We ran r²SCAN on Heusler InCu2Lu [Fm-3m] and found that its imaginary part of the dielectric constant due to interband transitions at 0.5 eV is 20, its imaginary part of the dielectric constant due to interband transitions at 0.75 eV is 13, its imaginary part of the dielectric constant due to interband transitions at 1 eV is 21, its imaginary part of the dielectric constant due to interband transitions at 1.25 eV is 26, its imaginary part of the dielectric constant due to interband transitions at 1.5 eV is 23 and its imaginary part of the dielectric constant due to interband transitions at 2 eV is 17.